Simulation summary

| crystal | symmetry | case | theory | remark | result |
|---|---|---|---|---|---|
| tungsten silicide (WSi2) | I4/mmm, No. 139 | C11b phase, under uniaxial tensile stress along [111] | DFT-r2SCAN | this method missed its lab check; in r2SCAN an instability sets in before the peak | ideal strength in tension (first peak of the true stress vs. strain curve) 42.1 GPa; ideal strength to Young's modulus ratio 0.079 |
| a-InZnO (In:Zn = 1:2) | - | Zn atom (bonded to 5 O; 3.71 Å from the defect) at interstitial H (charge -1; as a hydroxyl; nearest metals Zn at 2.3 Å, In at 2.4 Å, Zn at 2.5 Å, Zn at 2.6 Å and In at 3.1 Å) | DFT-r2SCAN | such values missed their lab check; a learned potential made the glass; it may ionize in a larger cell; metals trap two of the electrons, and in HSE06 such forms are almost never as stable as charge +1; includes a lasting rearrangement of the glass; the sign means little, as η is near 1 | ⁶⁷Zn quadrupole coupling constant (C_Q) -22.9 MHz; ηQ 0.94 |
| hafnium oxide (HfO2) | Pca2_1, No. 29 | N on the O site, 3-fold Hf-coordinated O site, mean distance 2.10 Å, total magnetic moment 1 μB for q = +4 and 0 μB for q = +3 | DFT-HSE06 | it has rearranged away from the named sites; one charge is never the lowest (negative U) | mass-weighted structural difference ΔQ = (Σ mi ΔR_i²)^½ between charge states +4 and +3 2.92 amu^½ Å; largest atomic displacement between the +4 and +3 charge states 0.18 Å |
| GaN(10-10) with all Ga on-top sites singly occupied by NH2 and all N on-top sites by H | - | band of the free N-H stretch of hydrogen-bonded NH2 bonded to Ga (one mode per cell) at the reacting site after the step N-H* + HfCl4 → N-HfCl3* + HCl, 1.0 nm² surface cell | DFT-PBEsol | the product may have lower forms | wave number (harmonic) 3431 cm⁻¹ |
| bilayer GaSe-type Ga2SeTe, AbbA BccB stacking, top layer flipped relative to the bottom one so that Te faces Te, top layer Te-Ga-Ga-Se from the bottom | - | stacking notation starts at the bottom, capitals mark anions | optB86b-vdW | not checked against measurements | electrostatic potential jump from the vacuum below to the vacuum above -36.5 mV; ω_shear (rigid layers) 13.1 cm⁻¹; wavenumber of the rigid-layer breathing mode 22.9 cm⁻¹; avg. ESP at upper-layer atoms minus avg. ESP at lower-layer atoms -37.7 mV |
| α-quartz SiO2(10-10) with 7.6 vicinal silanols per nm² | - | etch step (*O)3Si(OH) + HF(g) + HF(g) → (*O)2SiF(OH) + *OH + HF(g) (HF breaking the Si-O back bond, with a second HF as the proton's relay), 1.31 nm² cell | r2SCAN+rVV10 | - | E_HOMO (slab, before reaction, vs. vacuum) -8.50 eV; lowest unoccupied level of the slab relative to the vacuum level before reaction -2.06 eV; slab HOMO energy vs. vacuum after reaction, with any gas-phase product removed -8.36 eV; position of the slab's lowest empty electronic level after the step and loss of any gaseous product (vacuum level set to zero) -1.97 eV |
| gas-phase protonolysis Ir(hfac)(CO)2 + HCOOH → Ir(HCOO)(CO)2 + Hhfac | - | Hhfac: hexafluoroacetylacetone (enol), hfac: hexafluoroacetylacetonate | PBE0-D3(BJ) on a saddle from the learned potential OrbMol-v2 | not checked against measurements; DFT didn't confirm this saddle | singlet TS electronic energy with respect to the isolated reactants 13.3 kJ mol⁻¹ |
| surface-hydroxylated anatase TiO2(001) (4.7 OH_t/nm²) | - | Ti atom (in C4H13N2OTi; bonded to O and 2 N, and to O of the surface) of the adsorbed product of the step O-Ti(NMe2)3* + OH → O-Ti(NMe2)2(OH)* + NMe2 (earlier: Ti(NMe2)4 binds at O-H and loses NMe2 as HNMe2), adsorbed at a surface density of 0.78 × 10¹⁴ per cm² | r2SCAN on r2SCAN+rVV10 geometries | the real surface's full reconstruction is left out; the product may have lower forms | net Bader charge of the titanium atom in the ground state 2.11 e; Bader charge on core-ionised Ti, counting the hole's positive charge 1.87 e; screening electrons gained by the adsorbate with the core hole (Bader count, which overstates charge transfer) 0.23 |
| monoclinic ZrO2 | P21/c | Cr on Zr's site, charge +1, spin 1/2, about C1 symmetry, nucleus: Zr with 7 O at 2.06 to 2.31 Å, 3.33 Å from the atom with the most spin | DFT-HSE06 | hardly checked against measurements for such a metal; the isotropic part is numerically unsure by about 3 MHz; the isotropic part lacks core polarization | ⁹¹Zr Fermi contact term A_iso -9.34 MHz |
| the reaction SiH3Cl* → SiH2Cl* + H* on Ni/Si-terminated NiSi(111) precovered with 8.6 CO per nm² | - | 1.16 nm² cell | rev-vdW-DF2 | this method missed its lab check on clean surfaces' barriers; the surface itself rearranges | activation energy from the adsorbed reactant 1.01 eV; apparent activation barrier, referenced to the gas-phase reactant 0.61 eV |
| MgO | Fm-3m | N on O's site next to N on O's site, charge +2, spin 1, about D2h symmetry, nucleus: Mg with 4 O at 1.91 to 2.17 Å and 2 N at 2.01 to 2.03 Å, 2.01 Å from the atom with the most spin, mean of 2 alike | DFT-HSE06 | the isotropic part lacks core polarization | isotropic HFCC of magnesium-25 3.40 MHz; anisotropic ²⁵Mg hyperfine coupling constant b (A∥ = a + 2b) -0.50 MHz |
| antipolar orthorhombic (Pbca) ZrO2 with Er on 6.25% of the cation sites and compensating vacancies on 1.56% of the O sites | - | clamped to the polar phase's (111) plane at +2% biaxial strain, in its own lowest orientation, one quasi-random Zr30Er2O63 cell | r2SCAN+rVV10 | - | unit-cell volume per cation site 34.79 Å^3; average in-plane stress (positive = tensile, negative = compressive) 7.0 GPa |
| zinc-blende GaP | F-43m | Ba on Ga's site | DD-RSH-CAM | this method missed its lab check | upper limit of the stable charge-state range 1 e; lower end of the stable charge-state range -1 e |
| m-ZrO2(010) with TiN(001) top and bottom electrodes and 5.5 additional O atoms per nm² | - | added F atom (bonded to 5 Ti at 2.12 to 2.54 Å; 2.4 Å into the electrode from the electrode's outer plane) at interstitial F (2.4 Å into the electrode from the electrode's outer plane) in a stack | DFT-r2SCAN | one small model of the interface; includes a wider rearrangement of the stack; atoms move off their sites | ground-state net Bader charge on the fluorine atom -0.86 e |
| V atom occupying an Ir site in amorphous Ir45Ta55 | - | average over sites | DFT-r2SCAN | not checked against measurements; a learned potential made the glass; only 2 sites gave a value; sites were chosen for an easy hop of the host's atom | Eb(solute–V_Ir), neighbouring pair, positive for attraction -0.34 eV |
| bare Ir(111) | - | ordered monolayer of the alcohol C4H10O (R-OH → RO* + ½ H2, R = butyl), 4.49 molecules per nm², 2 per cell | r2SCAN+rVV10 on rev-vdW-DF2 geometries | not checked against measurements | substrate work function before coating 5.64 eV |
| titanium nitride (TiN) | Fm-3m, No. 225 | ordered substitutional alloy with Al occupying 1/8 of the Ti sites, neutral Ti7AlN8 cell of symmetry Fm-3m, in tension along [100], other stresses relaxed | DFT-PBEsol | not checked against measurements; earlier instabilities weren't tested; the pure host has one before its peak | ideal strength in tension (first peak of the true stress vs. strain curve) 34.5 GPa; critical engineering strain εc at peak tensile stress 15 %; solute-induced relative change in the host's ideal strength in tension -2.8 % |
| two-dimensional PbSe monolayer with the SnS-type lattice | - | polar input structure, geometry optimized | DFT-PBEsol | not checked against measurements; it has no polar well | in-plane lattice constant along armchair 4.326 Å; lattice parameter (zigzag) 4.326 Å; distance between the top and bottom atomic planes 2.85 Å; polar cation displacement along the armchair direction 0.000 Å |
| a 3-atom Zn cluster on bare cubic TaN(100), distorted | - | unreacted with the surface | RPBE | the same calculation in r2SCAN+rVV10 missed its lab check; a soft, vacancy-free slab, unlike the real crystal | ΔE(upright or heaped − flat-lying) 0.28 eV |
| amorphous InGaZnO_x (In/Ga/Zn molar ratio 5/1/6) | - | Zn atom (bonded to 4 O; to 5 O without the defect; 3.72 Å from the defect) at an O vacancy holding two H (charge 0; as two H on metals; the missing O was bonded to 4 Zn; nearest metals Zn at 1.9 Å, Zn at 1.9 Å, Zn at 1.9 Å, Zn at 2.2 Å and Ga at 3.5 Å) | DFT-r2SCAN | not checked against measurements; a learned potential made the glass; with the core hole its sign may differ | Zn 1s binding energy shift without final-state effects, relative to the Zn average in the defect-free film 0.41 eV; initial-state ΔBE(Zn 1s) vs. the same atom without the defect 0.37 eV |
| Ir interstitial in a-Al2SiO5 | - | for q = 0, averaged over cells with only the lowest-energy site of each counted | HSE06 on r2SCAN geometries | not checked against measurements; a learned potential made the glass | solution energy relative to an isolated Ir atom -2.55 eV |
| reaction ScCl3* + SiH3* → ScCl2* + SiH3Cl* on Sc/Si-terminated ScSi(010) (axes c < a < b) | - | - | optB88-vdW//rev-vdW-DF2 | the same calculation in rev-vdW-DF2 missed its lab check; no saddle was found on the path | activation energy along the proposed path, from separately adsorbed reactants 2.47 eV |
| H_O (one H on an O site) in amorphous In-Sn-Zn oxide with In:Sn:Zn = 1:1:1 | - | average over sites | DFT-HSE06 | a learned potential made the glass; not checked against measurements; in r2SCAN it would probably ionise first at some sites | ΔE‡ of the lowest-barrier hop from H on metal to hydroxyl, defect charge +1 1.21 eV; minimum single-hop migration barrier of H among metal sites, q = +1 2.03 eV |
| antipolar orthorhombic (Pbca) Hf0.5Zr0.5O2 doped with 12.5 cat.% Ce | - | on a (111) polar-phase template at 0% epitaxial strain, in its own energetically favored orientation, one Hf14Zr14Ce4O64 quasirandom configuration | HSE06 on r2SCAN+rVV10 geometries | not checked against measurements | energy difference from the polar Pca2_1 film, E − E_film(Pca2_1) -0.2 meV per formula unit |
| wurtzite AlN | P63mc | B on Al's site next to Y on Al's site, charge +1, spin 1/2, about Cs symmetry, nucleus: B with 3 N at 1.46 to 1.53 Å, part of the defect, 2.82 Å from the atom with the most spin | DFT-HSE06 | in a test radical the isotropic part was over 25% off the all-electron value | isotropic ¹¹B hyperfine coupling constant 1.10 MHz; axial part b of the boron-11 hyperfine tensor (where A∥ = a + 2b) 0.64 MHz |
| paraguanajuatite (Bi2Se3) | - | interstitial Cl atom | r2SCAN+rVV10 with HSE06 band edges | a lower state may be missing; the guest may have taken a host atom's site; spin-orbit coupling matters here, and is left out; this method missed its lab check | trap level Et − Ev (−1/+1) 0.32 eV; trap depth Ec − Et (−1/+1) 0.49 eV |
| 2H-WSe2 (P63/mmc) with a substitutional Cl_Se density of 6.7×10²⁰ cm⁻³ (2.08% of the Se sublattice) | - | neutral impurities arranged periodically in the bulk layered host, at the pure host's r2SCAN+rVV10 lattice constants | r2SCAN+rVV10 | not checked against measurements; rough, as the carriers share unlike valleys | mean lattice strain Δa/a on cell relaxation -0.149 %; strain along the c axis if the cell were allowed to relax -0.142 %; in-plane lattice strain (⊥ c) on relaxing the cell -0.153 %; fractional lattice constant change divided by dopant number density -2.22 Å^3; calculated strain-induced band-gap shift (dopant lattice strain only) -0.005 eV |
| Sc-Pt-Ga compound ScPtGa | Pnma, No. 62 | - | DFT-PBEsol | not checked against measurements | AFS (sum of spin-up and spin-down) 23.1 Å⁻²; average Fermi velocity 5.72 ×10⁵ m/s; density of states at the Fermi level 0.456 states/(eV atom) |
| (-111) surface of HfF4 | - | reaction HfH3* + F* + H2(g) → HfH4* + HF(g) at a top Hf atom (originally bonded to 6 F), 1.78 nm² supercell | r2SCAN+rVV10 | not checked against measurements | reaction energy ΔE for taking up the ligand 2.18 eV |
| a-InGaO (In:Ga = 2:1) | - | In atom (bonded to 6 O; 3.85 Å from the defect) at interstitial H (charge +1; as a hydroxyl; nearest metals Ga at 2.3 Å, In at 2.4 Å, Ga at 2.6 Å, In at 3.0 Å and In at 3.4 Å) | DFT-r2SCAN | not checked against measurements; a learned potential made the glass; without the cell's charged background, about 0.2 eV higher per unit of positive charge; with the core hole its sign may differ | In 1s binding energy shift without final-state effects, relative to the In average in the defect-free film -0.51 eV; initial-state ΔBE(In 1s) vs. the same atom without the defect -0.03 eV |
| the aqueous cleavage of the Si-O bond of Si(OSiH3)(OH)2-OH (a cluster model of SiO2) by water | - | 3 further explicit waters, in pure water, associative path | r2SCAN-D4/SMD//B3LYP-D4 | this method missed its lab check; the change with temperature is unreliable | base-10 logarithm of the per-bond Eyring rate (s⁻¹) in neat water at 80 °C 0.7; base-10 logarithm of the per-bond Eyring rate (s⁻¹) in neat water at 160 °C 1.1 |
| Mg-doped rocksalt ZnS with 33.3% of the cation sites substituted | - | no applied stress, one SQS realization with cell contents Zn32Mg16S48 | r2SCAN+rVV10 | not checked against measurements | a lattice parameter 5.096 Å |